Calculated properties

According to r2SCAN+rVV10, tetragonal BaSr2GeO (space group P4/mmm) has a DOS at the Fermi level of 0.015 per eV per atom.
At the r2SCAN meta-GGA level, orthorhombic CaCuZn3 (space group Cmcm) shows a DOS at the Fermi level of 0.45 per eV per atom.
According to r2SCAN meta-GGA, tetragonal Cu12Al3Si (space group P4/mmm) has a DOS at the Fermi level of 0.28 per eV per atom.
At the r2SCAN meta-GGA level, orthorhombic YGa2Al (space group Cmcm) shows a DOS at the Fermi level of 0.22 per eV per atom.
At the r2SCAN meta-GGA level, tetragonal Sc3Si2 (space group P4/mbm) shows a DOS at the Fermi level of 0.75 per eV per atom.
According to r2SCAN meta-GGA, Mn8Ru (space group I4/mmm) has a DOS at the Fermi level of 0.52 per eV per atom.
According to r2SCAN meta-GGA, tetragonal ScRuCu2 (space group P4/mmm) has a DOS at the Fermi level of 0.51 per eV per atom.
According to r2SCAN meta-GGA, tetragonal Nb6MnRu (space group I4/mmm) has a DOS at the Fermi level of 0.65 per eV per atom.
At the r2SCAN meta-GGA level, tetragonal Y3Ag (space group P4/mmm) shows a DOS at the Fermi level of 0.88 per eV per atom.
According to r2SCAN meta-GGA, Y2Pt5Cu5 (space group Pmmm) has a DOS at the Fermi level of 0.39 per eV per atom.
According to r2SCAN meta-GGA, Ca6Mg3Ag (space group P21/m) has a DOS at the Fermi level of 0.88 per eV per atom.
According to r2SCAN meta-GGA, Ti3Nb2Si4 (space group P21/c) has a DOS at the Fermi level of 0.20 per eV per atom.